| Compound | Space group | Functional | Remark | me* [mₑ] |
|---|---|---|---|---|
| AuCdCsTe2 | Cmme, orthorhombic | r²SCAN | doubtful | 0.49 |
| TiAs2O6Br2 | P-3 | r2SCAN+D3(BJ) | doubtful | 1.22 |